First-principles data

Co4Al4SiGe3 (space group I4mm) / DFT (PBEsol) / mixing energy relative to CoAlGe and CoAlSi in the P4/nmm structure: 2.915 meV per atom / isotropic Poisson ratio (VRH): 0.279 / polycrystalline longitudinal sound velocity: 6.275 km/s / isotropic aggregate V_S: 3.474 km/s / θ_D^el: 482.1 K